## YCdAl4 [F-43m]
hybrid DFT (HSE06) results
remark: doubtful: it includes the strain energy of another functional's geometry
heat of formation: -0.17 eV per atom

## FePSe [P21/c], +1.5% uniaxial strain along [001], other dimensions held
DFT (r2SCAN) results
remark: doubtful: the gap is so narrow that the bands may be inverted
electron band mass: 1.78 m_e

## La3RhS2 [I4/mmm]
TM results
remark: doubtful
near-Fermi-level density of states (DOS, window half-width ≈ 0.2 eV): 0.805 states/eV per atom

## SrRhCl6 [R-3m]
SevenNet-0 (machine-learned potential) results
B_0: 14 GPa

## V3Ta2Al [P4/mmm]
hybrid DFT (HSE06) results
B_0: 180 GPa

## Rb2PdH6 [Fm-3m], (001) in-plane biaxial strain of -0.5%
hybrid DFT (HSE06) results
calculated smallest valence-to-conduction band gap at the same k-point: 4.529 eV
E_strained − E_unstrained: 0.070 meV/atom
average in-plane stress (tensile positive): -0.132 GPa

## TaRhNi4 [F-43m], +2% biaxial strain in the (111) plane, other dimensions held
DFT (r2SCAN) results
near-Fermi-level density of states (DOS, window half-width ≈ 0.2 eV): 1.081 states/eV per atom
E_strained − E_unstrained: 16.89 meV/atom
average in-plane stress (tensile positive): 10.67 GPa

## CaNiF6 [R-3]
PBEsol+U results
volume: 12.1 A^3/atom